First-principles data

- Ti4 cluster adsorbed on clean TiN(100), unreacted adsorbed state: PBEsol (remark: the same calculation in r2SCAN+rVV10 missed its lab check) energy of the heaped or upright form less the flat-lying form 2.69 eV